PET-OMAD-S (machine-learned potential) run on In (space group I4/mmm), (100) surface, 13.4 Å film (remark: doubtful) finished: surface energy = 0.49 J m⁻² [measured: In (I4/mmm): mean surface energy = 0.63 J/m² (generally measured just below the melting point)]
RPBE run on (0001) hexagonal close-packed Na surface, thickness t = 9.3 Å (remark: doubtful: it includes the strain energy of another functional's geometry) finished: surface energy = 0.20 J m⁻² [measured: Na (Im-3m): mean surface energy = 0.28 J/m²]
PW91 run on In2GaAl2As5 (space group Cm), (010) surface, 8.3 Å film (remark: doubtful: it includes the strain energy of another functional's geometry) finished: surface energy = 0.57 J m⁻²
DFT (PBE) run on In3Al2PAs4 (space group Cm), (010) surface, 6.3 Å film finished: surface energy = 0.60 J m⁻²